Q: What does a learned potential, quasi-harmonic to first order, on a structure that the potential relaxed and DFT didn't give for orthorhombic zirconium digermanide (Cmcm)?
A: The average linear thermal expansion coefficient at 300 K (machine-learning potential) is 9.8 ppm/°C, the mean linear thermal expansion coefficient from 300 to 1000 K predicted by a machine-learning potential is 10.2 ppm/°C, the average Grüneisen parameter at 300 K from a machine-learning potential is 1.57, the MLIP-predicted isochoric thermal pressure coefficient at 300 K is 3.42 MPa/K, the linear thermal expansion coefficient along the a axis at 300 K from a machine-learning potential is 11.5 ppm/°C and the MLIP-predicted axial thermal expansion coefficient α_b at 300 K is 6.6 ppm/°C.

Q: What does a learned potential, quasi-harmonic to first order, on a structure that the potential relaxed and DFT didn't give for orthorhombic chromium vanadate (Cmcm)?
A: The average linear thermal expansion coefficient at 300 K (machine-learning potential) is 4.3 ppm/°C, the mean linear thermal expansion coefficient from 300 to 1000 K predicted by a machine-learning potential is 5.8 ppm/°C, the average Grüneisen parameter at 300 K from a machine-learning potential is 0.52, the MLIP-predicted isochoric thermal pressure coefficient at 300 K is 1.33 MPa/K, the linear thermal expansion coefficient along the a axis at 300 K from a machine-learning potential is 3.4 ppm/°C and the MLIP-predicted axial thermal expansion coefficient α_b at 300 K is 3.8 ppm/°C.

Q: What does a learned potential, quasi-harmonic to first order, on a structure that the potential relaxed and DFT didn't give for orthorhombic CaHfO3 (Pnma)?
A: The average linear thermal expansion coefficient at 300 K (machine-learning potential) is 7.3 ppm/°C, the mean linear thermal expansion coefficient from 300 to 1000 K predicted by a machine-learning potential is 8.5 ppm/°C, the average Grüneisen parameter at 300 K from a machine-learning potential is 1.41, the MLIP-predicted isochoric thermal pressure coefficient at 300 K is 3.66 MPa/K, the linear thermal expansion coefficient along the a axis at 300 K from a machine-learning potential is 2.0 ppm/°C and the MLIP-predicted axial thermal expansion coefficient α_b at 300 K is 8.9 ppm/°C.
Experiment gives it a linear thermal expansion coefficient of 7 10⁻⁶/K (283 to 1573 K).

Task: estimate the PET-OMAD, quasi-harmonic to first order, on a structure that the potential relaxed and DFT didn't result for orthorhombic Zn₃CrN₄ (Pmn2₁).
Answer: average linear thermal expansion coefficient at 300 K (machine-learning potential) 5.3 ppm/°C, mean linear thermal expansion coefficient from 300 to 1000 K predicted by a machine-learning potential 6.9 ppm/°C, average Grüneisen parameter at 300 K from a machine-learning potential 0.91, MLIP-predicted isochoric thermal pressure coefficient at 300 K 2.49 MPa/K, linear thermal expansion coefficient along the a axis at 300 K from a machine-learning potential 4.5 ppm/°C and MLIP-predicted axial thermal expansion coefficient α_b at 300 K 6.7 ppm/°C

Q: What does a learned potential, quasi-harmonic to first order, on a structure that the potential relaxed and DFT didn't give for GaHf3N2 (P63/mmc)?
A: The average linear thermal expansion coefficient at 300 K (machine-learning potential) is 6.6 ppm/°C, the mean linear thermal expansion coefficient from 300 to 1000 K predicted by a machine-learning potential is 7.4 ppm/°C, the average Grüneisen parameter at 300 K from a machine-learning potential is 1.57, the MLIP-predicted isochoric thermal pressure coefficient at 300 K is 3.87 MPa/K, the linear thermal expansion coefficient along the a axis at 300 K from a machine-learning potential is 7.5 ppm/°C and the MLIP-predicted axial thermal expansion coefficient α_b at 300 K is 7.5 ppm/°C.

Q: What does a learned potential, quasi-harmonic to first order, on a structure that the potential relaxed and DFT didn't give for orthorhombic MgZr₂O₅ (Cmcm)?
A: The average linear thermal expansion coefficient at 300 K (machine-learning potential) is 5.7 ppm/°C, the mean linear thermal expansion coefficient from 300 to 1000 K predicted by a machine-learning potential is 7.1 ppm/°C, the average Grüneisen parameter at 300 K from a machine-learning potential is 1.12, the MLIP-predicted isochoric thermal pressure coefficient at 300 K is 2.61 MPa/K, the linear thermal expansion coefficient along the a axis at 300 K from a machine-learning potential is 4.0 ppm/°C and the MLIP-predicted axial thermal expansion coefficient α_b at 300 K is 4.7 ppm/°C.

Task: estimate the a learned potential, quasi-harmonic to first order, on a structure that the potential relaxed and DFT didn't result for trigonal LaAl₂Ge₂ (P3̄m1).
Answer: average linear thermal expansion coefficient at 300 K (machine-learning potential) 10.8 ppm/°C, mean linear thermal expansion coefficient from 300 to 1000 K predicted by a machine-learning potential 11.4 ppm/°C, average Grüneisen parameter at 300 K from a machine-learning potential 1.39, MLIP-predicted isochoric thermal pressure coefficient at 300 K 2.40 MPa/K, linear thermal expansion coefficient along the a axis at 300 K from a machine-learning potential 11.8 ppm/°C and MLIP-predicted axial thermal expansion coefficient α_b at 300 K 11.8 ppm/°C

Task: estimate the a learned potential, quasi-harmonic to first order, on a structure that the potential relaxed and DFT didn't result for Cu3SiS4 (I-42m).
Answer: average linear thermal expansion coefficient at 300 K (machine-learning potential) 8.4 ppm/°C, mean linear thermal expansion coefficient from 300 to 1000 K predicted by a machine-learning potential 9.4 ppm/°C, average Grüneisen parameter at 300 K from a machine-learning potential 1.06, MLIP-predicted isochoric thermal pressure coefficient at 300 K 2.21 MPa/K, linear thermal expansion coefficient along the a axis at 300 K from a machine-learning potential 8.5 ppm/°C and MLIP-predicted axial thermal expansion coefficient α_b at 300 K 8.5 ppm/°C